Crystal	Case	Method	Remark	Energy of zero-point vibrations [eV]
gaseous MgCp(iPr)⁻	doublet, anion of: (cyclopentadienyl)(isopropyl)magnesium	ωB97X-D3(BJ)	the ion is at best metastable	4.758